DFT results

crystal  space group  theory  magnetization M [μ_B/atom]
orthorhombic YInN$_{2}$  Cmcm, #63  r2SCAN  0.00
hexagonal Nb$_{6}$Mn$_{6}$GeSi$_{5}$  P$\bar{6}$2m, #189  r2SCAN  0.28